First-principles data

Compound & Case & Theory & Remark & Result \\
\hline
amorphous gallium zinc oxide with an atomic Ga:Zn ratio of 2:1 & O atom (bonded to 2 Ga and 1 Zn; 3.46 Å from the defect) at an O vacancy (charge 0; the missing O was bonded to 3 Ga; nearest metals Ga at 1.4 Å, Ga at 1.6 Å, Ga at 2.3 Å, Zn at 3.2 Å and Ga at 3.3 Å) & HSE06 on r2SCAN geometries & such values missed their lab check; a learned potential made the glass & oxygen-17 quadrupolar coupling C_Q 4.25 MHz \\
In2O3 in the amorphous state & O atom (bonded to 3 In; 3.30 Å from the defect) at an O vacancy holding one H (charge -1; as H on metal; the missing O was bonded to 3 In; nearest metals In at 1.4 Å, In at 1.9 Å, In at 2.3 Å, In at 3.1 Å and In at 3.8 Å) & r2SCAN & such values missed their lab check; a learned potential made the glass; metals trap two of the electrons, and in HSE06 such forms are almost never as stable as charge +1 & oxygen-17 quadrupolar coupling C_Q 4.84 MHz; EFG asymmetry parameter η 0.58 \\
amorphous gallium zinc oxide with an atomic Ga:Zn ratio of 1:1 & O atom (bonded to 1 Ga and 2 Zn at 1.83 to 1.97 Å) (the higher in coupling of 2 such), sample 1, generated by quenching, no defect introduced & LAK on r2SCAN geometries & such values missed their lab check; a learned potential made the glass & oxygen-17 quadrupolar coupling C_Q 3.82 MHz \\
amorphous In-Ga-Zn oxide (In:Ga:Zn = 2:1:1) & O atom (bonded to 3 In; 3.95 Å from the defect) at an O vacancy (charge 0; the missing O was bonded to 3 In and 1 Zn; nearest metals In at 1.8 Å, In at 2.0 Å, Zn at 2.1 Å, In at 2.6 Å and Ga at 3.3 Å) & LAK on r2SCAN geometries & such values missed their lab check; a learned potential made the glass & oxygen-17 quadrupolar coupling C_Q 4.16 MHz \\
amorphous indium zinc oxide with an atomic In:Zn ratio of 1:2 & O atom (bonded to 2 In and 3 Zn; 3.88 Å from the defect) at interstitial H (charge -1; as a hydroxyl; nearest metals In at 2.6 Å, Zn at 2.7 Å, In at 2.8 Å, Zn at 2.8 Å and Zn at 2.9 Å) & LAK on r2SCAN geometries & such values missed their lab check; a learned potential made the glass; metals trap two of the electrons, and in HSE06 such forms are almost never as stable as charge +1; includes a lasting rearrangement of the glass & oxygen-17 quadrupolar coupling C_Q -3.07 MHz \\
low-density amorphous InGaZnO4 (4.75 g/cm³) & O atom (of a hydroxyl; neighbours Zn at 2.01 Å (which has 4 O), Ga at 2.15 Å (5 O), In at 2.30 Å (5 O); H at 0.993 Å; 0.99 Å from the defect) at interstitial H (charge +1; as a hydroxyl; nearest metals Zn at 2.5 Å, Ga at 2.6 Å, Zn at 2.6 Å, In at 2.6 Å and In at 2.8 Å) & LAK on r2SCAN geometries & such values missed their lab check; a learned potential made the glass & oxygen-17 quadrupolar coupling C_Q -4.39 MHz; EFG asymmetry parameter η 0.41 \\
amorphous In-Ga-Zn oxide (In:Ga:Zn = 5:1:6) & O atom (bonded to 1 In and 3 Zn; 3.27 Å from the defect) at interstitial H (charge +1; as a hydroxyl; nearest metals Zn at 2.4 Å, Zn at 2.4 Å, In at 2.5 Å, Zn at 2.8 Å and In at 2.9 Å) & LAK on r2SCAN geometries & such values missed their lab check; a learned potential made the glass & oxygen-17 quadrupolar coupling C_Q -2.51 MHz \\
amorphous In-Ga-Zn oxide (In:Ga:Zn = 1:2:1) & O atom (bonded to 1 In and 2 Ga; 3.08 Å from the defect) at an O vacancy holding one H (charge +1; as H on metal; the missing O was bonded to 1 In, 2 Ga and 1 Zn; nearest metals Zn at 1.9 Å, In at 2.0 Å, Ga at 2.4 Å, Ga at 2.9 Å and Ga at 3.2 Å) & r2SCAN & such values missed their lab check; a learned potential made the glass; includes a lasting rearrangement of the glass & oxygen-17 quadrupolar coupling C_Q 5.65 MHz; EFG asymmetry parameter η 0.19 \\
Ga2O3 in the amorphous state & O atom (bonded to 3 Ga; 1.54 Å from the defect) at interstitial H (charge -1; as a hydroxyl; nearest metals Ga at 2.4 Å, Ga at 2.5 Å, Ga at 2.5 Å, Ga at 2.6 Å and Ga at 2.7 Å) & r2SCAN & such values missed their lab check; a learned potential made the glass; metals trap two of the electrons, and in HSE06 such forms are almost never as stable as charge +1; includes a lasting rearrangement of the glass & oxygen-17 quadrupolar coupling C_Q 4.32 MHz; EFG asymmetry parameter η 0.25 \\
amorphous indium gallium oxide with an atomic In:Ga ratio of 2:1 & O atom (bonded to 3 In and 1 Ga; 3.37 Å from the defect) at interstitial H (charge +1; as a hydroxyl; nearest metals Ga at 2.5 Å, Ga at 2.6 Å, Ga at 2.6 Å, In at 2.8 Å and In at 2.9 Å) & HSE06 on r2SCAN geometries & such values missed their lab check; a learned potential made the glass & oxygen-17 quadrupolar coupling C_Q 2.65 MHz \\
amorphous mixed oxide of indium, gallium and zinc in the atomic proportions 4:2:3 & O atom (bonded to 3 In and 1 Zn; 3.39 Å from the defect) at an O vacancy holding one H (charge -1; as H on metal; the missing O was bonded to 3 In and 1 Zn; nearest metals In at 1.9 Å, In at 2.2 Å, In at 2.2 Å, In at 2.4 Å and Zn at 2.9 Å) & HSE06 on r2SCAN geometries & such values missed their lab check; a learned potential made the glass; it may ionize in a larger cell; metals trap two of the electrons, and in HSE06 such forms are almost never as stable as charge +1 & oxygen-17 quadrupolar coupling C_Q 0.79 MHz \\
amorphous indium gallium oxide with an atomic In:Ga ratio of 3:1 & O atom (bonded to 2 In and 1 Ga at 1.81 to 2.18 Å), sample 1, generated by quenching, no defect introduced & LAK on r2SCAN geometries & such values missed their lab check; a learned potential made the glass; the sign means little, as η is near 1 & oxygen-17 quadrupolar coupling C_Q -4.24 MHz \\